Relaxed structures from a DFT study of SiH4 adsorbed on Si-terminated MnP-type RhSi(011) (axes b < a < c) precovered with 10.1 F per nm²

They can include metastable forms and reference structures, such as a clean host or a free molecule. Learned potentials proposed many of the starting structures, and made any amorphous part.

A slab (F16H4Rh48Si49), relaxed in rev-vdW-DF2 with the first 48 atoms held:
117
Lattice="13.2151 0 0 -5.5688 11.9845 0 0 0 25" pbc="T T F"
Si 12.645 1.027 6
Si 5.431 1.414 6
Si 7.949 4.023 6
Si 0.735 4.41 6
Si 3.253 7.019 6
Si 9.255 7.406 6
Si -1.443 10.016 6
Si 4.559 10.403 6
Rh 10.353 0.718 6.726
Rh 1.421 2.201 6.726
Rh 5.657 3.714 6.726
Rh 9.94 5.197 6.726
Rh 0.961 6.71 6.726
Rh 5.244 8.194 6.726
Rh -3.735 9.707 6.726
Rh 0.548 11.19 6.726
Rh 3.475 0.243 6.992
Rh 7.711 1.756 6.992
Rh -1.221 3.239 6.992
Rh 3.015 4.752 6.992
Rh 7.298 6.235 6.992
Rh -1.681 7.748 6.992
Rh 2.602 9.231 6.992
Rh 6.838 10.744 6.992
Si 3.701 2.543 7.718
Si 9.702 2.93 7.718
Si -0.995 5.539 7.718
Si 5.006 5.926 7.718
Si 7.524 8.535 7.718
Si 0.31 8.922 7.718
Si 2.828 11.531 7.718
Si -4.386 11.918 7.718
Si 0.161 2.173 8.795
Si 6.162 2.559 8.795
Si 8.68 5.169 8.795
Si 1.466 5.556 8.795
Si 3.984 8.165 8.795
Si -3.23 8.552 8.795
Si -0.712 11.161 8.795
Si 5.289 11.548 8.795
Rh 6.848 0.35 9.521
Rh 11.084 1.863 9.521
Rh 2.152 3.346 9.521
Rh 6.388 4.859 9.521
Rh -2.544 6.343 9.521
Rh 1.692 7.856 9.521
Rh 5.975 9.339 9.521
Rh -3.004 10.852 9.521
Rh 4.222 1.39 9.718
Rh 8.421 2.905 9.727
Rh -0.463 4.392 9.729
Rh 8.035 7.371 9.737
Rh 3.351 10.359 9.74
Rh 3.761 5.944 9.756
Rh -0.945 8.934 9.806
Rh 7.56 11.908 9.781
Si 10.462 4.078 10.443
Si 9.121 0.698 10.476
Si 1.911 1.085 10.485
Si 4.431 3.697 10.469
Si -0.253 6.713 10.514
Si 5.761 7.104 10.517
Si 8.248 9.692 10.505
Si 1.088 10.092 10.473
Si 5.585 0.424 11.617
Si 6.946 3.761 11.623
Si 9.376 6.49 11.615
Si 2.223 6.724 11.645
Si 11.625 0.701 11.675
Si 0.889 3.433 11.676
Si 4.682 9.407 11.669
Si -2.448 9.707 11.666
Rh 11.746 3.009 12.136
Rh 7.114 6.04 12.135
Rh 2.37 9.014 12.137
Rh 3.249 0.183 12.182
Rh 7.638 1.529 12.232
Rh 2.999 4.483 12.164
Rh -1.703 7.382 12.3
Rh -0.239 10.184 12.332
Rh 6.755 10.444 12.278
Rh 9.229 4.169 12.376
Rh 0.365 5.625 12.427
Rh 4.429 7.02 12.415
Rh 0.641 1.131 12.519
Rh 5.013 2.653 12.477
Rh 8.855 8.699 12.475
Rh 4.126 11.693 12.454
Si 9.809 2.002 13.264
Si 2.708 2.289 13.256
Si -4.176 10.972 13.297
Si -2.442 5.506 13.646
Si 4.867 4.821 13.681
F 6.413 5.291 14.174
F 0.993 8.444 14.212
Si 7.253 0.424 14.259
H -0.014 1.414 14.271
F -1.239 4.58 14.308
Si -0.581 7.929 14.306
F 5.168 8.143 14.329
Si 6.422 9.243 14.259
F 0.443 11.311 14.309
F 7.621 8.229 14.702
F 2.867 11.417 14.783
F 9.994 2.013 14.87
F 2.597 2.434 14.861
F -3.987 10.839 14.895
F 9.979 5.986 14.96
F -1.309 9.174 15.015
F 4.231 4.822 15.156
F 6.913 1.363 15.502
F -0.44 6.844 15.474
F 6.129 10.113 15.565
Si -0.157 1.489 15.839
H 11.847 0.69 16.138
H -0.316 2.938 16.115
H 1.071 0.915 16.428

A slab (F16H4Rh48Si49), relaxed in rev-vdW-DF2 with the first 48 atoms held:
117
Lattice="13.2151 0 0 -5.5688 11.9845 0 0 0 25" pbc="T T F"
Si 12.645 1.027 6
Si 5.431 1.414 6
Si 7.949 4.023 6
Si 0.735 4.41 6
Si 3.253 7.019 6
Si 9.255 7.406 6
Si -1.443 10.016 6
Si 4.559 10.403 6
Rh 10.353 0.718 6.726
Rh 1.421 2.201 6.726
Rh 5.657 3.714 6.726
Rh 9.94 5.197 6.726
Rh 0.961 6.71 6.726
Rh 5.244 8.194 6.726
Rh -3.735 9.707 6.726
Rh 0.548 11.19 6.726
Rh 3.475 0.243 6.992
Rh 7.711 1.756 6.992
Rh -1.221 3.239 6.992
Rh 3.015 4.752 6.992
Rh 7.298 6.235 6.992
Rh -1.681 7.748 6.992
Rh 2.602 9.231 6.992
Rh 6.838 10.744 6.992
Si 3.701 2.543 7.718
Si 9.702 2.93 7.718
Si -0.995 5.539 7.718
Si 5.006 5.926 7.718
Si 7.524 8.535 7.718
Si 0.31 8.922 7.718
Si 2.828 11.531 7.718
Si -4.386 11.918 7.718
Si 0.161 2.173 8.795
Si 6.162 2.559 8.795
Si 8.68 5.169 8.795
Si 1.466 5.556 8.795
Si 3.984 8.165 8.795
Si -3.23 8.552 8.795
Si -0.712 11.161 8.795
Si 5.289 11.548 8.795
Rh 6.848 0.35 9.521
Rh 11.084 1.863 9.521
Rh 2.152 3.346 9.521
Rh 6.388 4.859 9.521
Rh -2.544 6.343 9.521
Rh 1.692 7.856 9.521
Rh 5.975 9.339 9.521
Rh -3.004 10.852 9.521
Rh 4.222 1.39 9.719
Rh 8.42 2.904 9.726
Rh -0.463 4.392 9.729
Rh 8.035 7.371 9.738
Rh 3.351 10.358 9.739
Rh 3.761 5.944 9.756
Rh -0.944 8.934 9.806
Rh 7.559 11.907 9.78
Si 10.462 4.078 10.443
Si 9.122 0.698 10.476
Si 1.91 1.085 10.486
Si 4.431 3.697 10.469
Si -0.252 6.712 10.514
Si 5.761 7.104 10.517
Si 8.248 9.692 10.505
Si 1.089 10.092 10.472
Si 5.584 0.424 11.617
Si 6.946 3.761 11.622
Si 9.375 6.49 11.614
Si 2.224 6.723 11.644
Si 11.626 0.701 11.675
Si 0.888 3.432 11.676
Si 4.683 9.407 11.668
Si -2.447 9.706 11.666
Rh 11.746 3.009 12.137
Rh 7.114 6.04 12.136
Rh 2.37 9.014 12.136
Rh 3.249 0.183 12.182
Rh 7.638 1.528 12.232
Rh 2.999 4.481 12.164
Rh -1.703 7.379 12.299
Rh -0.237 10.184 12.332
Rh 6.756 10.444 12.278
Rh 9.229 4.168 12.376
Rh 0.365 5.624 12.426
Rh 4.429 7.02 12.416
Rh 0.642 1.131 12.521
Rh 5.013 2.653 12.478
Rh 8.855 8.698 12.474
Rh 4.125 11.692 12.453
Si 9.81 2 13.263
Si 2.709 2.288 13.257
Si -4.175 10.97 13.297
Si -2.442 5.505 13.646
Si 4.867 4.822 13.681
F 6.415 5.289 14.175
F 0.994 8.442 14.207
Si 7.251 0.425 14.259
H -0.011 1.386 14.28
F -1.24 4.576 14.306
Si -0.577 7.92 14.305
F 5.161 8.152 14.334
Si 6.42 9.246 14.259
F 0.436 11.317 14.312
F 7.616 8.226 14.699
F 2.863 11.413 14.778
F 9.992 2.011 14.87
F 2.599 2.434 14.861
F -3.987 10.838 14.896
F 9.98 5.986 14.96
F -1.307 9.164 15.014
F 4.23 4.825 15.155
F 6.918 1.364 15.504
F -0.431 6.836 15.473
F 6.139 10.121 15.564
Si -0.145 1.5 15.846
H -0.274 2.957 16.095
H 11.845 0.732 16.166
H 1.075 0.912 16.436

A slab (F16H4Rh48Si49), relaxed in rev-vdW-DF2 with the first 48 atoms held:
117
Lattice="13.2151 0 0 -5.5688 11.9845 0 0 0 25" pbc="T T F"
Si 12.645 1.027 6
Si 5.431 1.414 6
Si 7.949 4.023 6
Si 0.735 4.41 6
Si 3.253 7.019 6
Si 9.255 7.406 6
Si -1.443 10.016 6
Si 4.559 10.403 6
Rh 10.353 0.718 6.726
Rh 1.421 2.201 6.726
Rh 5.657 3.714 6.726
Rh 9.94 5.197 6.726
Rh 0.961 6.71 6.726
Rh 5.244 8.194 6.726
Rh -3.735 9.707 6.726
Rh 0.548 11.19 6.726
Rh 3.475 0.243 6.992
Rh 7.711 1.756 6.992
Rh -1.221 3.239 6.992
Rh 3.015 4.752 6.992
Rh 7.298 6.235 6.992
Rh -1.681 7.748 6.992
Rh 2.602 9.231 6.992
Rh 6.838 10.744 6.992
Si 3.701 2.543 7.718
Si 9.702 2.93 7.718
Si -0.995 5.539 7.718
Si 5.006 5.926 7.718
Si 7.524 8.535 7.718
Si 0.31 8.922 7.718
Si 2.828 11.531 7.718
Si -4.386 11.918 7.718
Si 0.161 2.173 8.795
Si 6.162 2.559 8.795
Si 8.68 5.169 8.795
Si 1.466 5.556 8.795
Si 3.984 8.165 8.795
Si -3.23 8.552 8.795
Si -0.712 11.161 8.795
Si 5.289 11.548 8.795
Rh 6.848 0.35 9.521
Rh 11.084 1.863 9.521
Rh 2.152 3.346 9.521
Rh 6.388 4.859 9.521
Rh -2.544 6.343 9.521
Rh 1.692 7.856 9.521
Rh 5.975 9.339 9.521
Rh -3.004 10.852 9.521
Rh 4.229 1.378 9.735
Rh 8.445 2.935 9.743
Rh 3.732 5.899 9.678
Rh -0.971 8.922 9.702
Rh -0.489 4.384 9.765
Rh 8.055 7.381 9.803
Rh 3.344 10.351 9.755
Rh 7.577 11.948 9.776
Si -0.238 6.732 10.446
Si 5.753 7.037 10.422
Si 9.092 0.721 10.487
Si 1.984 1.095 10.474
Si 4.427 3.73 10.471
Si 10.422 4.074 10.546
Si 8.234 9.737 10.491
Si 1.088 10.052 10.48
Si 5.605 0.498 11.622
Si 11.606 0.711 11.603
Si 0.85 3.409 11.61
Si 9.502 6.333 11.638
Si -2.481 9.788 11.622
Si 6.974 3.762 11.668
Si 4.624 9.43 11.685
Rh -1.717 7.589 12.123
Rh 2.334 8.742 12.145
Rh 3.306 0.061 12.15
Rh 7.69 1.538 12.242
Rh -1.414 3.042 12.178
Rh 6.707 10.425 12.175
Rh 0.651 1.145 12.302
Rh 2.846 4.455 12.307
Rh 4.996 2.729 12.429
Rh 0.272 5.702 12.448
Rh 4.606 7.109 12.41
Rh -0.137 10.168 12.391
Rh 4.127 11.703 12.446
Rh 7.209 6.035 12.503
Rh 8.809 8.584 12.462
Rh 9.345 4.141 12.756
Si 2.386 6.571 13.207
Si 5.13 4.932 13.314
Si 6.457 8.323 13.287
Si 0.29 8.026 13.366
H 8.049 7.261 13.505
Si -1.81 5.278 13.645
Si 1.438 11.566 13.618
Si 9.575 1.78 13.787
F 11.177 1.982 14.238
F 1.336 2.054 14.256
Si 2.531 3.222 14.269
Si -4.101 10.016 14.285
F -2.851 11.104 14.255
H 9.335 3.936 14.425
F 2.619 10.715 14.381
Si 7.858 4.902 14.532
F -2.463 6.47 14.563
F 7.904 11.065 14.569
F 3.766 2.26 14.708
F 2.608 6.728 14.802
F 6.172 0.149 14.873
F -1.118 4.444 14.855
F 4.95 5.021 14.927
F 6.262 8.479 14.88
F 0.157 8.131 14.963
H 7.028 3.8 15.084
F 8.979 1.568 15.269
F 2.139 4.022 15.582
H 8.287 5.833 15.611
F -3.863 9.249 15.657

A slab (F16H4Rh48Si49), relaxed in rev-vdW-DF2 with the first 48 atoms held:
117
Lattice="13.2151 0 0 -5.5688 11.9845 0 0 0 25" pbc="T T F"
Si 12.645 1.027 6
Si 5.431 1.414 6
Si 7.949 4.023 6
Si 0.735 4.41 6
Si 3.253 7.019 6
Si 9.255 7.406 6
Si -1.443 10.016 6
Si 4.559 10.403 6
Rh 10.353 0.718 6.726
Rh 1.421 2.201 6.726
Rh 5.657 3.714 6.726
Rh 9.94 5.197 6.726
Rh 0.961 6.71 6.726
Rh 5.244 8.194 6.726
Rh -3.735 9.707 6.726
Rh 0.548 11.19 6.726
Rh 3.475 0.243 6.992
Rh 7.711 1.756 6.992
Rh -1.221 3.239 6.992
Rh 3.015 4.752 6.992
Rh 7.298 6.235 6.992
Rh -1.681 7.748 6.992
Rh 2.602 9.231 6.992
Rh 6.838 10.744 6.992
Si 3.701 2.543 7.718
Si 9.702 2.93 7.718
Si -0.995 5.539 7.718
Si 5.006 5.926 7.718
Si 7.524 8.535 7.718
Si 0.31 8.922 7.718
Si 2.828 11.531 7.718
Si -4.386 11.918 7.718
Si 0.161 2.173 8.795
Si 6.162 2.559 8.795
Si 8.68 5.169 8.795
Si 1.466 5.556 8.795
Si 3.984 8.165 8.795
Si -3.23 8.552 8.795
Si -0.712 11.161 8.795
Si 5.289 11.548 8.795
Rh 6.848 0.35 9.521
Rh 11.084 1.863 9.521
Rh 2.152 3.346 9.521
Rh 6.388 4.859 9.521
Rh -2.544 6.343 9.521
Rh 1.692 7.856 9.521
Rh 5.975 9.339 9.521
Rh -3.004 10.852 9.521
Rh 4.221 1.377 9.736
Rh 3.728 5.895 9.677
Rh -0.976 8.943 9.69
Rh 8.467 2.954 9.79
Rh -0.467 4.39 9.782
Rh 8.062 7.374 9.797
Rh 3.347 10.349 9.756
Rh 7.574 11.95 9.769
Si -0.3 6.774 10.325
Si 5.751 7.049 10.397
Si 9.113 0.711 10.478
Si 1.968 1.098 10.475
Si 4.403 3.722 10.475
Si 10.467 4.102 10.518
Si 8.224 9.733 10.486
Si 1.099 10.045 10.499
Si 5.55 0.449 11.616
Si 11.618 0.724 11.622
Si 0.882 3.405 11.644
Si 6.901 3.664 11.627
Si -2.438 9.762 11.621
Si 9.487 6.33 11.685
Si 4.656 9.425 11.687
Rh 3.264 0.023 12.145
Rh -1.705 7.571 12.09
Rh 7.632 1.423 12.207
Rh -1.425 3.133 12.203
Rh 2.333 8.691 12.161
Rh 6.756 10.458 12.185
Rh 0.656 1.155 12.328
Rh 0.57 5.872 12.266
Rh 4.987 2.677 12.421
Rh 2.898 4.429 12.374
Rh 7.148 6.062 12.413
Rh 4.59 7.116 12.386
Rh 8.843 8.579 12.419
Rh -0.14 10.15 12.404
Rh 4.143 11.686 12.439
Rh 9.096 3.967 12.51
Si 6.498 8.327 13.21
Si 5.12 4.928 13.271
Si 2.515 6.565 13.367
Si 0.304 8.03 13.36
Si 1.42 11.538 13.647
Si 9.497 1.755 13.731
Si -0.877 4.886 13.737
H 7.159 6.332 14.019
H 9.681 4.138 14.06
F 11.076 2.062 14.23
F 1.448 1.98 14.31
Si 2.691 3.085 14.282
Si -4.098 9.982 14.271
F -2.857 11.08 14.266
F 2.622 10.707 14.397
Si 8.285 5.077 14.473
F -1.911 5.886 14.482
F 3.907 2.032 14.586
F 7.915 10.991 14.677
F 6.304 8.431 14.816
F 6.148 0.09 14.909
F 5.177 4.9 14.89
F -0.205 4.171 15.005
F 2.632 6.675 14.966
F 0.159 8.038 14.961
F 8.88 1.672 15.219
H 7.459 4.182 15.316
H 9.031 6.069 15.284
F -3.798 9.12 15.579
F 2.51 3.837 15.667

A slab (F16H4Rh48Si49), relaxed in rev-vdW-DF2 with the first 48 atoms held:
117
Lattice="13.2151 0 0 -5.5688 11.9845 0 0 0 25" pbc="T T F"
Si 12.645 1.027 6
Si 5.431 1.414 6
Si 7.949 4.023 6
Si 0.735 4.41 6
Si 3.253 7.019 6
Si 9.255 7.406 6
Si -1.443 10.016 6
Si 4.559 10.403 6
Rh 10.353 0.718 6.726
Rh 1.421 2.201 6.726
Rh 5.657 3.714 6.726
Rh 9.94 5.197 6.726
Rh 0.961 6.71 6.726
Rh 5.244 8.194 6.726
Rh -3.735 9.707 6.726
Rh 0.548 11.19 6.726
Rh 3.475 0.243 6.992
Rh 7.711 1.756 6.992
Rh -1.221 3.239 6.992
Rh 3.015 4.752 6.992
Rh 7.298 6.235 6.992
Rh -1.681 7.748 6.992
Rh 2.602 9.231 6.992
Rh 6.838 10.744 6.992
Si 3.701 2.543 7.718
Si 9.702 2.93 7.718
Si -0.995 5.539 7.718
Si 5.006 5.926 7.718
Si 7.524 8.535 7.718
Si 0.31 8.922 7.718
Si 2.828 11.531 7.718
Si -4.386 11.918 7.718
Si 0.161 2.173 8.795
Si 6.162 2.559 8.795
Si 8.68 5.169 8.795
Si 1.466 5.556 8.795
Si 3.984 8.165 8.795
Si -3.23 8.552 8.795
Si -0.712 11.161 8.795
Si 5.289 11.548 8.795
Rh 6.848 0.35 9.521
Rh 11.084 1.863 9.521
Rh 2.152 3.346 9.521
Rh 6.388 4.859 9.521
Rh -2.544 6.343 9.521
Rh 1.692 7.856 9.521
Rh 5.975 9.339 9.521
Rh -3.004 10.852 9.521
Rh 3.724 5.921 9.635
Rh 4.205 1.349 9.734
Rh -0.447 4.386 9.719
Rh 7.57 11.927 9.711
Rh 8.448 2.949 9.823
Rh 8.033 7.355 9.789
Rh -0.938 8.971 9.751
Rh 3.342 10.348 9.788
Si 4.42 3.722 10.383
Si -0.265 6.746 10.367
Si 8.24 9.713 10.439
Si 9.14 0.71 10.475
Si 1.921 1.112 10.537
Si 10.494 4.086 10.47
Si 5.702 7.06 10.461
Si 1.119 10.035 10.577
Si 5.494 0.337 11.624
Si 11.672 0.784 11.635
Si 9.428 6.287 11.626
Si -2.488 9.679 11.636
Si 0.978 3.378 11.702
Si 6.861 3.607 11.651
Si 4.666 9.43 11.684
Rh 2.954 4.68 12.048
Rh -1.762 7.457 12.056
Rh 7.591 1.406 12.192
Rh -1.416 3.147 12.186
Rh 6.893 10.51 12.161
Rh 4.889 2.592 12.301
Rh 0.45 5.694 12.333
Rh 8.79 8.429 12.32
Rh -2.461 11.941 12.281
Rh 0.619 1.17 12.434
Rh 9.075 4.023 12.445
Rh 7.044 5.997 12.403
Rh 2.247 8.845 12.405
Rh -0.303 10.04 12.394
Rh 4.214 11.707 12.411
Rh 4.569 7.202 12.48
Si 4.996 4.805 13.224
Si 6.507 8.407 13.246
Si 10.016 1.942 13.309
Si 2.398 6.612 13.353
Si 0.18 7.85 13.385
Si -4.422 10.973 13.606
H 9.621 4.267 14.003
Si -0.675 4.431 13.995
H 6.835 6.116 14.002
F 7.634 0.006 14.222
Si 8.376 5.333 14.401
F -3.872 9.636 14.415
Si 2.147 10.316 14.389
F 0.368 10.44 14.427
F 3.856 10.462 14.39
Si 3.543 0.748 14.451
F 5.014 1.438 14.584
F 5.07 4.721 14.832
F 10.069 1.886 14.918
F 2.576 1.953 14.873
F -1.71 5.21 14.946
F 2.573 6.472 14.947
H 9.177 6.478 14.899
F 6.476 8.411 14.859
F -4.929 11.813 14.902
F 0.34 3.787 15.045
F -0.045 7.812 14.973
H 7.707 4.585 15.499
F -2.055 11.664 15.628
F 2.125 9.779 15.892

A slab (F16H4Rh48Si49), relaxed in rev-vdW-DF2 with the first 48 atoms held:
117
Lattice="13.2151 0 0 -5.5688 11.9845 0 0 0 25" pbc="T T F"
Si 12.645 1.027 6
Si 5.431 1.414 6
Si 7.949 4.023 6
Si 0.735 4.41 6
Si 3.253 7.019 6
Si 9.255 7.406 6
Si -1.443 10.016 6
Si 4.559 10.403 6
Rh 10.353 0.718 6.726
Rh 1.421 2.201 6.726
Rh 5.657 3.714 6.726
Rh 9.94 5.197 6.726
Rh 0.961 6.71 6.726
Rh 5.244 8.194 6.726
Rh -3.735 9.707 6.726
Rh 0.548 11.19 6.726
Rh 3.475 0.243 6.992
Rh 7.711 1.756 6.992
Rh -1.221 3.239 6.992
Rh 3.015 4.752 6.992
Rh 7.298 6.235 6.992
Rh -1.681 7.748 6.992
Rh 2.602 9.231 6.992
Rh 6.838 10.744 6.992
Si 3.701 2.543 7.718
Si 9.702 2.93 7.718
Si -0.995 5.539 7.718
Si 5.006 5.926 7.718
Si 7.524 8.535 7.718
Si 0.31 8.922 7.718
Si 2.828 11.531 7.718
Si -4.386 11.918 7.718
Si 0.161 2.173 8.795
Si 6.162 2.559 8.795
Si 8.68 5.169 8.795
Si 1.466 5.556 8.795
Si 3.984 8.165 8.795
Si -3.23 8.552 8.795
Si -0.712 11.161 8.795
Si 5.289 11.548 8.795
Rh 6.848 0.35 9.521
Rh 11.084 1.863 9.521
Rh 2.152 3.346 9.521
Rh 6.388 4.859 9.521
Rh -2.544 6.343 9.521
Rh 1.692 7.856 9.521
Rh 5.975 9.339 9.521
Rh -3.004 10.852 9.521
Rh 4.226 1.389 9.736
Rh -0.485 4.372 9.748
Rh 8.054 7.374 9.713
Rh -0.965 8.9 9.741
Rh 3.359 10.373 9.735
Rh 8.453 2.934 9.764
Rh 3.729 5.897 9.759
Rh 7.591 11.939 9.793
Si 5.753 7.075 10.45
Si 9.126 0.704 10.476
Si 1.968 1.104 10.508
Si 4.433 3.707 10.547
Si 10.452 4.105 10.516
Si -0.259 6.696 10.496
Si 8.249 9.686 10.515
Si 1.063 10.08 10.492
Si 11.677 0.755 11.641
Si 0.843 3.416 11.627
Si 6.923 3.722 11.592
Si -2.412 9.742 11.629
Si 5.504 0.558 11.674
Si 9.445 6.369 11.657
Si 2.275 6.722 11.696
Si 4.727 9.413 11.697
Rh 11.773 3.049 12.146
Rh 3.211 0.009 12.205
Rh 7.651 1.456 12.199
Rh 2.833 4.422 12.197
Rh 7.112 6.134 12.183
Rh 2.377 9.033 12.167
Rh 6.767 10.44 12.22
Rh -1.738 7.511 12.257
Rh 0.698 1.175 12.407
Rh 9.095 4.046 12.41
Rh 4.567 7.173 12.396
Rh 0.326 5.733 12.478
Rh 8.839 8.606 12.483
Rh -0.146 10.193 12.452
Rh 4.195 11.733 12.451
Rh 5.04 2.857 12.595
Si 0.47 8.017 13.313
Si 6.576 8.232 13.311
Si 9.493 1.817 13.739
Si -3.751 10.639 13.7
Si 1.393 11.613 13.678
Si 5.872 4.849 13.769
F 11.02 2.388 14.194
Si 2.558 3.447 14.303
F 9.913 5.207 14.335
Si -2.059 6.302 14.257
F 1.405 2.245 14.376
F 2.6 10.796 14.441
F -5.007 11.385 14.46
F -0.861 5.277 14.691
F 4.755 5.576 14.704
F 6.138 0.21 14.929
F 3.827 2.576 14.854
F 6.851 4.224 14.887
F 0.665 7.953 14.909
F 6.328 8.44 14.888
F -2.86 10.187 14.96
F 8.923 1.694 15.232
F 2.129 4.383 15.515
F -2.313 7.197 15.547
H 8.082 6.485 16.083
H 8.53 8.704 16.966
Si 8.107 7.32 17.319
H 6.742 7.345 17.913
H 9.072 6.727 18.285

A slab (F16H4Rh48Si49), relaxed in rev-vdW-DF2 with the first 48 atoms held:
117
Lattice="13.2151 0 0 -5.5688 11.9845 0 0 0 27.5" pbc="T T F"
Si 12.645 1.027 6
Si 5.431 1.414 6
Si 7.949 4.023 6
Si 0.735 4.41 6
Si 3.253 7.019 6
Si 9.255 7.406 6
Si -1.443 10.016 6
Si 4.559 10.403 6
Rh 10.353 0.718 6.726
Rh 1.421 2.201 6.726
Rh 5.657 3.714 6.726
Rh 9.94 5.197 6.726
Rh 0.961 6.71 6.726
Rh 5.244 8.194 6.726
Rh -3.735 9.707 6.726
Rh 0.548 11.19 6.726
Rh 3.475 0.243 6.992
Rh 7.711 1.756 6.992
Rh -1.221 3.239 6.992
Rh 3.015 4.752 6.992
Rh 7.298 6.235 6.992
Rh -1.681 7.748 6.992
Rh 2.602 9.231 6.992
Rh 6.838 10.744 6.992
Si 3.701 2.543 7.718
Si 9.702 2.93 7.718
Si -0.995 5.539 7.718
Si 5.006 5.926 7.718
Si 7.524 8.535 7.718
Si 0.31 8.922 7.718
Si 2.828 11.531 7.718
Si -4.386 11.918 7.718
Si 0.161 2.173 8.795
Si 6.162 2.559 8.795
Si 8.68 5.169 8.795
Si 1.466 5.556 8.795
Si 3.984 8.165 8.795
Si -3.23 8.552 8.795
Si -0.712 11.161 8.795
Si 5.289 11.548 8.795
Rh 6.848 0.35 9.521
Rh 11.084 1.863 9.521
Rh 2.152 3.346 9.521
Rh 6.388 4.859 9.521
Rh -2.544 6.343 9.521
Rh 1.692 7.856 9.521
Rh 5.975 9.339 9.521
Rh -3.004 10.852 9.521
Rh 4.227 1.389 9.736
Rh -0.485 4.371 9.749
Rh 8.053 7.373 9.712
Rh -0.965 8.9 9.741
Rh 3.358 10.372 9.735
Rh 8.453 2.933 9.764
Rh 3.728 5.897 9.761
Rh 7.591 11.939 9.796
Si 9.125 0.703 10.476
Si 1.969 1.104 10.504
Si 4.432 3.708 10.548
Si 10.452 4.104 10.513
Si -0.259 6.694 10.498
Si 5.749 7.076 10.451
Si 8.248 9.687 10.511
Si 1.064 10.078 10.49
Si 11.677 0.75 11.642
Si 0.84 3.42 11.629
Si 6.921 3.721 11.592
Si -2.411 9.744 11.628
Si 5.506 0.558 11.672
Si 9.443 6.365 11.652
Si 2.276 6.719 11.702
Si 4.721 9.41 11.7
Rh 11.771 3.047 12.145
Rh 3.211 0.01 12.204
Rh 7.651 1.456 12.199
Rh 2.833 4.418 12.202
Rh 7.111 6.13 12.174
Rh 2.374 9.029 12.17
Rh 6.759 10.427 12.222
Rh -1.743 7.511 12.254
Rh 0.697 1.178 12.402
Rh 9.094 4.045 12.407
Rh 4.571 7.176 12.405
Rh -0.147 10.195 12.448
Rh 0.325 5.737 12.485
Rh 8.841 8.605 12.475
Rh 4.195 11.734 12.453
Rh 5.041 2.855 12.596
Si 0.458 8.02 13.315
Si 6.59 8.218 13.324
Si 9.492 1.819 13.739
Si -3.755 10.641 13.689
Si 1.392 11.614 13.678
Si 5.866 4.853 13.764
F 11.02 2.388 14.194
Si 2.566 3.418 14.298
F 9.89 5.211 14.331
Si -2.095 6.324 14.264
F 1.399 2.229 14.372
F 2.599 10.795 14.438
F -5.024 11.387 14.432
F -0.888 5.325 14.72
F 4.74 5.572 14.695
F 3.827 2.527 14.836
F 6.138 0.21 14.93
F 6.858 4.265 14.89
F 0.629 7.983 14.915
F 6.424 8.365 14.917
F -2.883 10.193 14.962
F 8.921 1.698 15.231
F 2.156 4.34 15.53
F -2.405 7.225 15.537
H 2.807 7.158 16.869
H 0.646 6.161 17.393
Si 1.914 6.69 17.968
H 2.6 5.614 18.736
H 1.613 7.835 18.873
